Q: What does HSE06 on r²SCAN+rVV10 geometries give for a CuInP2S6-type monolayer of CuInP2Se6 (uniform polarization reversal at fixed lattice) (remark: not checked against measurements; not at this method's own saddle)?
A: The switching barrier is 105.75 meV per 10-atom cell.

Task: estimate the HSE06 on r²SCAN+rVV10 geometries result for CuInP$_2$S$_6$-type monolayer CuInP$_2$S$_6$ (ε$_{xx}$ = ε$_{yy}$ = -2%, uniform P → −P switching in a fixed cell) (remark: not checked against measurements; not at this method's own saddle).
Answer: switching barrier 165.56 meV per 10-atom cell